First-principles data

formula	system	theory	remark	electron affinity (EA) [eV]
indium(II) sulfide	2D sheet, two layers, parallel, S over a hollow	PBEsol+D3	-	5.0
PtSSe	2D sheet, two layers, turned 180°, Se over Se	DFT (PBE)	doubtful	5.2
InSbSe<sub>2</sub>Te	2D sheet	PBE+D4+SOC	doubtful	5.0
Bi<sub>2</sub>MnTe<sub>4</sub>	2D sheet, two layers, parallel, Te over a deeper Te	DFT (LDA)	-	4.5
plumbous iodide	2D sheet, two layers, turned 180°, I over a deeper I	SCAN	-	3.9
ScSbTe<sub>3</sub>	2D sheet, two layers, turned 180°, Te over Te	hybrid DFT (HSE06)	doubtful: the step to a band edge, which was taken from another method's bands, may not hold here	3.4
ScGe<sub>2</sub>SbS<sub>5</sub>	2D sheet	r²SCAN+SOC	doubtful	5.7
gallium monosulfide	2D sheet, two layers, turned 180°, S over a hollow	PBE+D3(BJ)	-	3.9
molybdenum(IV) telluride	2D sheet, two layers, parallel, Te over a hollow	DFT (LDA)	doubtful	4.0
MoSeTe	2D sheet, two layers, turned 180°, Te over Se	hybrid DFT (HSE06)	doubtful	4.6
SnS2	sheet, two layers, parallel, S over S	PBE+D3(BJ)	-	5.2
indium(II) telluride	2D sheet, two layers, parallel, Te over a hollow	hybrid DFT (HSE06)	doubtful	3.8
ScSbSe2Te	sheet, two layers, turned 180°, Te over Se	PBE+D3(BJ)	doubtful: the smearing may have much effect on the result	3.9
InGaSe2	sheet, two layers, turned 180°, Se over Ga	PBE+D3(BJ)	doubtful	4.3
BiSbSe<sub>3</sub>	2D sheet, two layers, parallel, Se over Sb	r²SCAN+rVV10	doubtful	4.9
BeSiCS	2D sheet, two layers, parallel, S over Be	PBE+D3	doubtful	4.8
GeBrI	2D sheet, two layers, turned 180°, I over Br	rev-vdW-DF2	doubtful	4.7
ZrAsBr	sheet, two layers, turned 180°, As over As	HSE06@PBE	doubtful	3.2
ordered InTe<sub>0.5</sub>Se<sub>0.5</sub>	2D sheet, two layers, turned 180°, Se over Te	DFT (r2SCAN)	doubtful	4.0
ZrSSe	sheet, two layers, turned 180°, S over Se	DFT (LDA)	doubtful	5.7
WS2	sheet, two layers, parallel, S over W	r²SCAN+rVV10+SOC	doubtful	4.1
BiAsSe<sub>2</sub>Te	2D sheet, two layers, turned 180°, Te over Se	HSEsol	doubtful	5.4
cadmium dibromide	2D sheet, two layers, parallel, Br over a deeper Br	PBE+D3(BJ)	-	4.1
molybdenum(IV) selenide	2D sheet	HSE06@PBE	-	3.4
BiSbSeTe<sub>2</sub>	2D sheet, two layers, turned 180°, Te over Sb	r²SCAN+D3(BJ)	doubtful	4.4
MoSSe	2D sheet, two layers, parallel, S over Mo	vdW-DF-C09	doubtful	3.8
ordered In<sub>0.5</sub>Ga<sub>0.5</sub>Se<sub>0.5</sub>Te<sub>0.5</sub>	2D sheet	LAK	doubtful	4.1
Bi2SeTe2	sheet, two layers, turned 180°, Te over Te	DFT (LDA)	doubtful	5.2
Bi2Te2S	sheet, two layers, parallel, Te over Te	rVV10	-	4.6
ordered In<sub>0.5</sub>Ga<sub>0.5</sub>Te	2D sheet, two layers, parallel, Te over Te	SCAN	doubtful	4.2
WSeTe	sheet, two layers, turned 180°, Te over a hollow	hybrid DFT (HSE06)	doubtful	4.3
Sb<sub>2</sub>Se<sub>2</sub>Te	2D sheet, two layers, parallel, Se over Te	DFT (LDA)	-	4.9